InTa₃S₆ [R32] was studied in r²SCAN+rVV10, where its B0 equals 38 GPa.

Within r2SCAN, the (112) SrLaPrCo₂ThO₈ surface [Cm] is found to have a γ_surf of 0.95 J/m2.

Ag₃ScI₆ [P31m] was studied in r2SCAN, where its mean atomic volume equals 37.9 Å3/atom.

Within r2SCAN, CaHf₂N₃ [Immm] is found to have a crystallographic density Dx of 8.65 g/cc, a signed distance to the hull of all other phases (positive above) of 197 meV/atom, a cohesive energy (E_coh) of 6.53 eV atom⁻¹ and a DOS at EF of 0.32 per eV per atom.